1. Co4InSe8 [F-43m], Ge substituting for In, 1 in 4: r²SCAN+SOC (remark: doubtful: it includes the strain energy of another functional's geometry) ΔE$_{sub}$ 0.3 eV
2. Mg$_{5}$ZnGa$_{6}$ [Immm], Al$_{\mathrm{Mg}}$ (site 1 of 3), 1/15 substitution: PBEsol ΔE$_{sub}$ 0.3 eV
3. Na$_{2}$ScSbTe$_{4}$ [P2/m], Sn$_{\mathrm{Sb}}$, 1/4 substitution: PBEsol ΔE$_{sub}$ -0.1 eV
4. ScTi5Co6 [C2/m], Zr substituting for Ti (site 2 of 3), 1 in 10: MACE-MPA-0 (machine-learned potential) ΔE$_{sub}$ 0.4 eV
5. ScFe$_{2}$CP [Cmcm], Zr$_{\mathrm{Sc}}$, 1/6 substitution: PBEsol ΔE$_{sub}$ -0.1 eV
6. hexagonal WO3 [P6/mmm], Ag substituting for W, 1 in 6: r²SCAN+rVV10 ΔE$_{sub}$ 13.6 eV
7. Fe$_{4}$PtNi$_{3}$ [P4/mmm], Mn$_{\mathrm{Ni}}$ (site 1 of 3), 1/12 substitution: PBEsol (remark: doubtful) ΔE$_{sub}$ 0.2 eV
8. BeZn$_{3}$Te$_{4}$ [P$\bar{4}$m2], Sb$_{\mathrm{Te}}$ (next to 2 Be and 2 Zn), 1/16 substitution: PBEsol ΔE$_{sub}$ 1.4 eV